Computed values

1. gallium vanadate (GaVO$_{4}$) (Cmmm, No. 65): PET-OMAD-S (machine-learned potential) lowest optical phonon at the zone centre (negative if imaginary) -353.1 cm⁻¹
2. ordered Hf$_{0.25}$Zr$_{0.75}$S$_{2}$ (Amm2, No. 38): SevenNet-0 (machine-learned potential) shear modulus (Hill average) 19.37 GPa, Young's modulus (Hill average) 55.05 GPa
3. scandium tantalate (ScTaO$_{4}$) (Pnc2, No. 30), under uniaxial strain of -0.8% in the [001] direction: DFT-LDA calculated smallest direct gap 3.507 eV
4. orthorhombic NbPO5 (Pnma), +2% uniaxial strain along [100], other dimensions held: DFT (PBEsol) mean distance to the nearest neighbour 1.643 Å, shortest distance from P to its first shell of neighbours 1.533 Å, longest distance from P to its first shell of neighbours 1.552 Å
5. Cu$_{5}$In$_{3}$O$_{4}$ (C2, No. 5), biaxially strained by +2.25% in the (100) plane: PBE+U (remark: doubtful: the gap is so narrow that the bands may be crossed or inverted) calculated smallest direct gap 0.219 eV
6. ordered ScIn$_{0.5}$Ga$_{0.5}$O$_{3}$ (P$\bar{6}$m2, No. 187): DFT (PBEsol) volume 11.9 Å³ per atom
7. ZnCd$_{6}$STe$_{6}$ (Cm, No. 8), biaxially strained by +1% in the (100) plane: Stillinger-Weber (force field) volume 32.1 Å³ per atom
8. VHf$_{7}$ (P$\bar{6}$m2, No. 187): BLYP (remark: doubtful: it includes the strain energy of another functional's geometry) energy of formation 0.13 eV per atom
9. ordered In$_{0.75}$Ga$_{0.25}$N (Pm, No. 6), under uniaxial strain of +0.8% in the [010] direction: DFT (PBEsol) lattice constant a 5.577 Å, lattice constant b 3.467 Å, lattice constant c 5.972 Å, density 6.761 g/cm³, mean distance to the nearest neighbour 2.051 Å, shortest distance from In to its first shell of neighbours 2.123 Å
10. cuprous selenide (Cu$_{2}$Se) (Pn$\bar{3}$m, No. 224), under 3 GPa pressure: DFT (r2SCAN) mean electron mass 0.25 electron masses
11. ordered Si$_{0.5}$Ge$_{0.5}$ (Cm, No. 8), under uniaxial strain of +1.2% in the [010] direction: CHGNet 0.3.0 (machine-learned potential) energy relative to the unstrained cell 0.301 meV/atom, uniaxial stress, positive in tension 0.339 GPa
12. HgCu$_{4}$Zr$_{4}$Ge (Cmmm, No. 65), biaxially strained by -1% in the (010) plane: DFT (PBEsol) longest distance from Zr to its first shell of neighbours 3.267 Å, strain normal to the (010) plane 0.924 %
13. Mn$_{4}$Mg$_{3}$O$_{7}$ (Immm, No. 71): DFT (PBEsol) density of states within about 0.4 eV of the Fermi level 0.278 states/eV per atom, spin polarisation near the Fermi level 13.57 %, largest spin moment on one atom 4.226 μB
14. Zn6SSe4Te (P3m1): DFT (PBE) lowest optical phonon at the zone centre (negative if imaginary) 30.22 cm⁻¹
15. NiCoW$_{8}$Si$_{2}$ (P422, No. 89), biaxially strained by -4.5% in the (001) plane: DFT (PBEsol) strain normal to the (001) plane 4.247 %
16. Ta2NbV3N6 (P-6), +2% biaxial strain in the (0001) plane: DFT (r2SCAN) energy relative to the unstrained cell 16.94 meV/atom, mean in-plane stress, positive in tension 12.97 GPa
17. Rh$_{6}$ScC$_{2}$S$_{2}$ (Pm, No. 6), biaxially strained by +3% in the (100) plane: DFT (PBEsol) density of states within about 0.4 eV of the Fermi level 0.540 states/eV per atom, energy relative to the unstrained cell 8.220 meV/atom, mean in-plane stress, positive in tension 2.324 GPa
18. RbCsTeI$_{6}$ (F$\bar{4}$3m, No. 216), +4.5% strain along the [001] axis, no transverse cell relaxation: SCAN mean electron mass 0.28 electron masses
19. cobalt mononitride (CoN) (F$\bar{4}$3m, No. 216), under uniaxial strain of -1.2% in the [111] direction: DFT (PBE) density of states within about 0.2 eV of the Fermi level 0.741 states/eV per atom, mean Fermi velocity 4.884 10⁵ m/s, energy relative to the unstrained cell 0.704 meV/atom, uniaxial stress, positive in tension -2.071 GPa
20. InCu$_{2}$ScO$_{4}$ (P2/m, No. 10): DFT (PBE) static permittivity 12.0
21. WMoC (R3m): PET-MAD-S 1.6 (machine-learned potential) lowest optical phonon at the zone centre (negative if imaginary) 118.9 cm⁻¹
22. ReMoS2Se2 (P3m1): DFT (PBE) calculated band gap 0.00 eV
23. full-Heusler Pd$_{2}$LiGe: DFT (PBEsol) energy of formation -0.61 eV per atom
24. Co3Ir (Pmm2): DFT (PBEsol) net moment 1.18 μB per atom